First-principles data

La₂Sb₄O₈BrCl (I4/mmm) was studied in HSE, where its energy of mixing from LaSb2O4Cl and LaSb2O4Br in the P4/mmm structure equals 1.430 meV/atom.